Simulation summary

Experimentally, K2O6S3 (Pnma) has a formation enthalpy of -405.85 kcal/mol. Within DFT (r2SCAN), K2O6S3 (Pnma) is found to have a formation energy per atom of -1.60 eV per atom.
Within r2SCAN+rVV10, CeLaSe4Tl2 (P2/m) is found to have a formation energy per atom of -1.61 eV per atom.
CsMnPuS3 (Cmcm) was studied in r2SCAN+rVV10, where its formation energy per atom equals -1.69 eV per atom.
Cu2GaGeY (P4/nmm) was studied in DFT (r2SCAN), where its formation energy per atom equals -0.56 eV per atom.
Within DFT (r2SCAN), AgCo5S8 (F-43m) is found to have a formation energy per atom of -0.46 eV per atom.
Within DFT (r2SCAN), Hf2P (Pnnm) is found to have a formation energy per atom of -1.10 eV per atom.
CuFePt6 (P4/mmm) was studied in DFT (r2SCAN), where its formation energy per atom equals -0.22 eV per atom.
Within r2SCAN+rVV10, Ba5O4 (I4/m) is found to have a formation energy per atom of -2.45 eV per atom.
Within r2SCAN+rVV10, Ba2NpS4 (Pbam) is found to have a formation energy per atom of -2.22 eV per atom.
Au2GaPdSc4 (R-3m) was studied in DFT (r2SCAN), where its formation energy per atom equals -0.82 eV per atom.
Within DFT (r2SCAN), filled skutterudite Fe4Sb12Sr is found to have a formation energy per atom of -0.10 eV per atom.
AlNi4Si3Y2 (P-4m2) was studied in DFT (r2SCAN), where its formation energy per atom equals -0.83 eV per atom.
Within DFT (r2SCAN), CoKSe3V (P21/m) is found to have a formation energy per atom of -0.91 eV per atom.
Within DFT (r2SCAN), MoN6Th3 (Cmc21) is found to have a formation energy per atom of -1.63 eV per atom.
Within DFT (r2SCAN), AuSi3Sr2 (Fmmm) is found to have a formation energy per atom of -0.69 eV per atom.
Bi3CaO14Ru4 (C2) was studied in DFT (r2SCAN), where its formation energy per atom equals -1.45 eV per atom.
HfGeSe6 (C2/m) was studied in r2SCAN+rVV10, where its formation energy per atom equals -0.59 eV per atom.
Mn8SiTa3 (P3m1) was studied in DFT (r2SCAN), where its formation energy per atom equals -0.05 eV per atom.
Within DFT (r2SCAN), BaGaPt2Zn (I-4m2) is found to have a formation energy per atom of -0.78 eV per atom.
Ca2TiIr3 (P63/mmc) was studied in DFT (r2SCAN), where its formation energy per atom equals -0.66 eV per atom.
Within DFT (r2SCAN), YScMg (P4/nmm) is found to have a formation energy per atom of 0.00 eV per atom.
Within DFT (r2SCAN), Au2Cu2Ga (Cmc21) is found to have a formation energy per atom of -0.05 eV per atom.
Within r2SCAN+rVV10, C12H11ClO4S (P-1) is found to have a formation energy per atom of -0.26 eV per atom.
Mg4S5Y (I4/mmm) was studied in DFT (r2SCAN), where its formation energy per atom equals -1.73 eV per atom.